PBEsol predicts that Ge-site Ga (GaGe) in CoCrGe in P6$_3$/mmc (1/12 substitution) has a substitution energy of 0.26 eV.
LDA predicts that Mn substituting for Cr in HfCrN in P4/nmm (1 in 8) (remark: doubtful: it includes the strain energy of another functional's geometry) has a substitution energy of 1.07 eV.